DFT results

Compound  Symmetry  Functional  Calculated electronic band gap [eV]
AsNb<sub>2</sub>P<sub>7</sub>Ta<sub>2</sub>  P1, No. 1  HSE06 hybrid DFT  0.00